Computed values

crystal & method & remark & result \\
\hline
amorphous Hf0.42La0.3Al0.28O1.71 & r2SCAN with HSE06's shift & a learned potential made the glass & calculated optical band gap Eg from the Tauc plot 5.82 eV; refractive index (633 nm) 1.959 \\
amorphous As0.24Sb0.38Se0.33S0.05 & r2SCAN with HSE06's shift & a learned potential made the glass; this method failed a lab check: Tauc gap, between like materials & calculated optical band gap Eg from the Tauc plot 0.916 eV \\
amorphous Sn0.12Ge0.3Sb0.19Te0.39 & r2SCAN with HSE06's shift & a learned potential made the glass; this method failed a lab check: Tauc gap, between like materials & calculated optical band gap Eg from the Tauc plot 0.304 eV \\
amorphous Ge27Si23Te50 oxide & r2SCAN with HSE06's shift & a learned potential made the glass & calculated optical band gap Eg from the Tauc plot 3.89 eV; refractive index (633 nm) 1.920 \\
amorphous Zr0.7Si0.2Al0.1O1.95 & r2SCAN with HSE06's shift & a learned potential made the glass & calculated optical band gap Eg from the Tauc plot 5.31 eV; refractive index (633 nm) 2.012 \\
amorphous As0.33Te0.67 & r2SCAN with HSE06's shift & a learned potential made the glass; this method failed a lab check: Tauc gap, between like materials & calculated optical band gap Eg from the Tauc plot 0.712 eV \\
amorphous SiBAlOxNy (Si:B:Al = 63:24:13, O:N = 37:63) & r2SCAN with HSE06's shift & a learned potential made the glass & calculated optical band gap Eg from the Tauc plot 4.69 eV; refractive index (633 nm) 1.817 \\
amorphous Ge0.53La0.26Ti0.21O1.87 & r2SCAN with HSE06's shift & a learned potential made the glass & calculated optical band gap Eg from the Tauc plot 4.65 eV; refractive index (633 nm) 1.941 \\
amorphous Sb0.08Te0.75Se0.17 & r2SCAN with HSE06's shift & a learned potential made the glass; this method failed a lab check: Tauc gap, between like materials & calculated optical band gap Eg from the Tauc plot 0.612 eV \\
amorphous Si65B35 oxynitride with 55% N & r2SCAN with HSE06's shift & a learned potential made the glass & calculated optical band gap Eg from the Tauc plot 5.13 eV; refractive index (633 nm) 1.751 \\
amorphous Ge0.21Sb0.45Te0.26Se0.08 & r2SCAN with HSE06's shift & a learned potential made the glass; this method failed a lab check: Tauc gap, between like materials & calculated optical band gap Eg from the Tauc plot 0.219 eV \\
amorphous Al0.51Y0.28Si0.21O1.605 & r2SCAN with HSE06's shift & a learned potential made the glass & calculated optical band gap Eg from the Tauc plot 6.24 eV; refractive index (633 nm) 1.736 \\
amorphous Ta42Al39Hf19 oxide & r2SCAN with HSE06's shift & a learned potential made the glass & calculated optical band gap Eg from the Tauc plot 4.92 eV; refractive index (633 nm) 1.955 \\
amorphous Nb0.43Te0.57O2.215 & r2SCAN with HSE06's shift & a learned potential made the glass & calculated optical band gap Eg from the Tauc plot 3.59 eV; refractive index (633 nm) 2.179 \\
amorphous Hf61Si24Zr15 oxynitride with 23% N & r2SCAN with HSE06's shift & a learned potential made the glass & calculated optical band gap Eg from the Tauc plot 3.95 eV; refractive index (633 nm) 2.133 \\
amorphous Al50Ta31Y19 oxide & r2SCAN with HSE06's shift & a learned potential made the glass & calculated optical band gap Eg from the Tauc plot 5.01 eV; refractive index (633 nm) 1.915 \\